We ran HSE06 hybrid DFT on aluminum-site germanium adjacent to aluminum-site calcium (GeAl–CaAl) in aluminium nitride (charge +1, spin 1/2, about C1 symmetry, nucleus: Al with 4 N at 1.86 to 1.90 Å, 1.9 Å from the atom with the most spin, the lower in isotropic coupling's size of 2 such) (remark: the isotropic part lacks core polarization) and found that its isotropic ²⁷Al HFCC is -27.4 MHz and its axial part b of the aluminum-27 hyperfine interaction (A∥ = A$_{iso}$ + 2b) is 0.81 MHz.
We ran HSE06 hybrid DFT on Ga on Al's site next to interstitial H in α-Al2O3 in R-3c (charge 0, spin 1/2, about C3 symmetry, nucleus: Al with 6 O at 1.85 to 1.99 Å, 2.79 Å from the atom with the most spin, mean of 6 alike) (remark: this charge is never the stable one; the isotropic part lacks core polarization) and found that its isotropic ²⁷Al HFCC is -2.89 MHz and its axial part b of the aluminum-27 hyperfine interaction (A∥ = A$_{iso}$ + 2b) is 0.65 MHz.